CuGe₂P₂ in I4₁/amd; r²SCAN; density 4.63 g/cm³; energy above competing phases 50 meV/atom; cohesive energy 3.75 eV/atom; states at Fermi level 0.32 per eV per atom
Ba₆SnN₂Te in P-6m2; r2SCAN+rVV10; density 5.52 g/cm³; energy above competing phases -44 meV/atom; cohesive energy 3.97 eV/atom